Calculated properties

We ran G0W0@ωB97X-D3(BJ)//ωB97X-D3(BJ) on gaseous S(OEt)2 (name: diethoxosulfur) and found that its vertical ionization energy from occupied level 13 (counted from the HOMO, degenerate levels as one) is 19.9 eV.

When an ordered monolayer of the carboxylic acid C19H38O2 (R-COOH → RCOO* + ½ H2, R = octadecyl) on bare Ta(110) (3.72 molecules per nm², 2 per cell) is calculated with r2SCAN+rVV10 on rev-vdW-DF2 geometries (remark: not checked against measurements; a carboxylate has bent over, and binds through its carbon too), the average reaction energy per adsorbate (uncoated surface and gas as reference, negative = favourable) is -5.40 eV.